DFT results

Within r2SCAN on r2SCAN+rVV10 geometries, a surface Ir atom (bonded to 9 Ir, and to I of the adsorbate; 1.2 Å below the adsorbate-free surface's top heavy atom) beside intact adsorbed SiH2I2 on Ir(111)-(2×2) with 0.25 ML of O in fcc sites (at a coverage of 0.98/nm²) (remark: at best metastable, as a reacted form is lower) is found to have a ground-state QTAIM charge of Ir of -0.07 e and an atoms-in-molecules (AIM) charge on Ir with the core vacancy present and its charge counted of -0.23 e.